Calculated properties

Q: What does HSE06 give for the Cd vacancy in monoclinic Ag₂CdSiSe₂S₂ [C2, No. 5] (remark: further charges may be stable)?
A: The (2-/0) transition level above the valence band is 0.56 eV and the (2-/0) transition level below the conduction band is 1.16 eV.

Task: estimate the r2SCAN with HSE06 band edges result for a H interstitial defect in beta-Li₃TaO₄ [C2/c, No. 15].
Answer: (-/+) transition level above the valence band 4.65 eV and (-/+) transition level below the conduction band 1.56 eV